With r2SCAN, we obtain for a (0001) slab of MnOs$_{6}$Tc (space group No. 187) a surface energy of 2.89 J/m². Calculations on a (010) slab of I$_{4}$InLi (space group No. 14) with r2SCAN+rVV10 yield a surface energy of 0.13 J/m². Calculations on the (11-21) surface of GaSnSb (space group P63mc) with r2SCAN+rVV10 yield a surface energy of 0.63 J/m². With r2SCAN, we obtain for a (102) slab of CuNi$_{4}$Pd$_{3}$ (space group No. 123) a surface energy of 1.85 J/m². With r2SCAN, we obtain for a (010) slab of LiLuN$_{4}$O$_{12}$ (space group No. 1) a surface energy of 0.12 J/m². With r2SCAN, we obtain for a (01$\bar{1}$1) slab of Al$_{19}$Mn$_{7}$ (space group No. 164) a surface energy of 1.46 J/m². Calculations on the (121) surface of GaSe (space group I-4) with r2SCAN+rVV10 yield a surface energy of 0.53 J/m². Calculations on a (22$\bar{1}$) slab of CdSe$_{2}$TeZn$_{2}$ (space group No. 9) with r2SCAN+rVV10 yield a surface energy of 0.57 J/m². With r2SCAN, we obtain for a (001) slab of C$_{14}$LiS$_{4}$TiV (space group No. 1) a surface energy of 0.05 J/m². With r2SCAN, we obtain for a (015) slab of AgBi$_{2}$Cd$_{2}$Na$_{3}$O (space group No. 71) a surface energy of 0.40 J/m². With r2SCAN+rVV10, we obtain for a (112) slab of Ga$_{2}$KSbSe$_{2}$ (space group No. 115) a surface energy of 0.42 J/m². Calculations on a (010) slab of CoGe$_{2}$Pd$_{5}$Si (space group No. 38) with r2SCAN yield a surface energy of 1.39 J/m². With r2SCAN, we obtain for a (0001) slab of Mg$_{3}$MoN$_{4}$ (space group No. 189) a surface energy of 1.03 J/m². Calculations on a (103) slab of GaHgMn$_{2}$ (space group No. 123) with r2SCAN yield a surface energy of 0.97 J/m². Calculations on a (10$\bar{1}$) slab of AlCoNa$_{2}$O$_{4}$ (space group No. 13) (without spin polarization) with r2SCAN yield a surface energy of 1.00 J/m². Calculations on the (010) surface of Cs4SrCdTe4 (space group I222) with r2SCAN+rVV10 yield a surface energy of 0.18 J/m². With r2SCAN, we obtain for a (201) slab of Cr$_{7}$MnSi$_{16}$ (space group No. 123) a surface energy of 2.23 J/m². Calculations on the (012) surface of LiAlH4 (space group Pnc2) with r2SCAN yield a surface energy of 0.51 J/m². With r2SCAN+rVV10, we obtain for a (10$\bar{1}$0) slab of NiAs-type MgTe (space group No. 194) a surface energy of 0.61 J/m². With r2SCAN+rVV10, we obtain for a (01$\bar{1}$2) slab of Pb$_{2}$Sb$_{2}$Te$_{3}$ (space group No. 166) (remark: perhaps lowered by a distortion) a surface energy of 0.30 J/m². With r2SCAN+rVV10, we obtain for the (112) surface of LiCdBi (space group Pnma) a surface energy of 0.47 J/m². With r2SCAN, we obtain for a (10$\bar{1}$0) slab of CaF$_{6}$LiNd (space group No. 143) (alternative termination) (remark: perhaps lowered by a distortion) a surface energy of 0.98 J/m². With r2SCAN, we obtain for the (101) surface of MnAl2 (space group C2/c) a surface energy of 1.23 J/m². With r2SCAN, we obtain for the (311) surface of ZnAl2Se4 (space group Fd-3m) a surface energy of 0.49 J/m².